Task: estimate the LDA on r2SCAN+rVV10 geometries result for magnesium replacing aluminum paired with oxygen replacing nitrogen at the 180-degree domain wall on (101̄0) in wurtzite AlN (zigzag-type IDB*, q = 0, defect coordinates (0.333, 0.667, 0) and (-0.333, 0.333, 0) referred to the non-polar parent structure, defect coverage of one per 185 Å² of wall, planar wall displacement) (remark: not checked against measurements).
Answer: maximum cumulative energy rise as the domain wall passes the defect, easier direction 6.012 eV, overall barrier to wall passage through the defect, higher-barrier direction 6.012 eV and pristine-wall migration barrier for the same area of wall 5.791 eV

Task: estimate the LDA on r2SCAN+rVV10 geometries result for N substituting for O at the 180° domain wall on (010) in ferroelectric orthorhombic (Pca2_1) HfO₂ (with the tetragonal pattern kept and the polar layers in register, at +1% biaxial strain across the polar axis, charge -1, defect at (0.25, 0.75, 0.25) of the non-polar parent's cell, 3-fold O site, one defect per 53 Å² of wall, wall moving with oxygen staying in its cation tetrahedron) (remark: not checked against measurements; uncorrected for its images' field, which can attract the wall).
Answer: maximum cumulative energy rise as the domain wall passes the defect, easier direction 0.351 eV and overall barrier to wall passage through the defect, higher-barrier direction 0.353 eV

Q: What does LDA on r2SCAN+rVV10 geometries give for Si in place of Hf at the 180° domain wall on (010) in polar orthorhombic (Pca21) HfO2 (with the tetragonal pattern kept and the polar layers in register, at +1% biaxial strain across the polar axis, charge 0, defect at (0, 0, 0) of the non-polar parent's cell, one defect per 53 Å² of wall, wall moving with oxygen staying in its cation tetrahedron) (remark: not checked against measurements; the wall slides freely from some places)?
A: The maximum cumulative energy rise as the domain wall passes the defect, easier direction is 1.073 eV and the overall barrier to wall passage through the defect, higher-barrier direction is 1.074 eV.

Q: What does LDA on r2SCAN+rVV10 geometries give for Ti substituting for Hf at the 180° domain wall on (010) in ferroelectric orthorhombic (Pca2_1) Hf₀.₅Zr₀.₅O₂ (wall preserving the tetragonal pattern and polar-layer registry, alternating cation layers stacked along c, defect of charge 0 at (0, 0, 0) in the nonpolar parent cell, one per 53 Å² of wall, oxygen shifting only within its metal tetrahedron as the wall advances) (remark: not checked against measurements)?
A: The maximum cumulative energy rise as the domain wall passes the defect, easier direction is 0.221 eV and the overall barrier to wall passage through the defect, higher-barrier direction is 0.223 eV.

Task: estimate the PBEsol on r2SCAN+rVV10 geometries result for interstitial O at the 180° DW on (100) of polar orthorhombic Hf₀.₅Zr₀.₅O₂, space group Pca21 (tetragonal pattern inverted, polar layers in register, layer-ordered cations alternating along c, defect in charge state -2 at (0, 0, 0.5) (non-polar parent cell), wall coverage 1 per 51 Å², O-crossing path for wall motion through the cation plane) (remark: not checked against measurements; the extra O can hold its layer partly reversed; the wall slides freely from some places; a well on the path isn't counted; uncorrected for its images' field, which can attract the wall).
Answer: maximum cumulative energy rise as the domain wall passes the defect, easier direction 0.498 eV and overall barrier to wall passage through the defect, higher-barrier direction 0.539 eV